compound, space group, system, functional, remark, result
ordered LaIn₀.₅Ga₀.₅O₃, C2/m, -, PBEsol, doubtful, hole conductivity effective mass (directional harmonic mean) 1.655 mₑ
ScCu9Ga2, C2/m, "Hg substituting for Ga, 1 in 6", BEEF-vdW, doubtful: it includes the strain energy of another functional's geometry, substitutional energy 0.57 eV
Pd₄Cu₃Sn₂, C2/m, -, r2SCAN+SOC, doubtful: it includes the strain energy of another functional's geometry, formation energy from the elements -0.32 eV per atom
(100)-oriented Cs₂SnCl₂At₂ surface, I4/mmm, 13.9 Å thick layer, HSEsol, -, computed bandgap 2.38 eV
Sc5SiSe4, I4/m, -, PBEsol, without LO-TO splitting, highest Γ-point phonon frequency 364 cm-1
(100)-oriented GeSiC surface, I4̄m2, 8.3 Å thick layer, PBEsol, -, γ_surf 1.33 J/m^2
(001)-oriented Sc₂Ta₃C₄ surface, C2/m, 6.9 Å thick layer, optB88-vdW, -, computed bandgap 0.00 eV
(001)-oriented CsBeF₃ surface, P2₁2₁2₁, 12.9 Å thick layer, TASK, -, ionization potential 7.52 eV
La₂CrAl₃, P6₃/mmc, -, r2SCAN, -, N(E) within ~0.4 eV of EF 0.590 states/eV per atom; electron spin polarization in an energy window around EF 7.70 %; maximum atom-resolved spin moment 3.727 Bohr magnetons
Pb2TiSnO6, I4mm, -, PBEsol, -, "average high-frequency dielectric constant 6.835; n_avg (long-wavelength limit, mean over directions) 2.614; refractive index difference ne − no -0.036"
fluorite-type platinum dialuminide, Fm3̄m, "zinc incorporated on the aluminum sublattice (Zn_Al), 1 out of 16", AM05, -, N(E) within ~0.4 eV of EF 0.388 states/eV per atom
Ag5Al3, P-4m2, "neutral Ag vacancy (site 1 of 4), 32-atom cell", r2SCAN, -, mean radial shift ⟨Δr⟩ of the defect's first neighbours (negative if inward) -0.053 Å; maximum host-atom displacement Δr_max 0.088 Å